According to r2SCAN+rVV10, CsRu(CN)3 in P4bm has a Raman scattering efficiency of the strongest peak in the 1800–2800 cm⁻¹ range of 2182.6 10⁻⁹ per cm and steradian.
According to Boltzmann equation in the hybrid HSE06, MgSnVO3F3 in P21 (temperature: 300) has a mode-averaged phonon linewidth normalized by frequency at 300 K with the HSE06 hybrid functional of 1.4 % and a HSE06 BTE fraction of phonon thermal conductivity arising from intermode tunneling at 300 K of 5.75 %.
According to DFT (r2SCAN), the Ag2PdO3 (4 0 1) surface in C2/m, monoclinic has a γ_surf of 0.95 J/m2.
At the PBEsol, with the gap widened to HSE06's level, Be2Si2C3 in I-4m2 (carriers: electrons) shows an ε∞ (scissor-corrected to the HSE06 gap) of 6.7 and a static dielectric constant with the band gap corrected to the HSE06 value of 12.4.
According to DFT (r2SCAN), the Ca4LaBiTa2O12 (0 0 1) surface in P2_1, monoclinic has a VBM depth below vacuum of 5.24 eV.
According to DFT (r2SCAN), Hf4Nb2O13 in Ima2 (no spin) has a calculated density of 9.14 g/cc and a cohesive energy Ec of 7.41 eV atom⁻¹.
According to DFT (r2SCAN), the Ca2AuP (1 1 0) surface in Fm-3m, cubic has a γ_surf of 0.71 J/m2.
According to DFT-PBEsol, LiNiH3 in Pm-3m, cubic has a B0 of 99 GPa.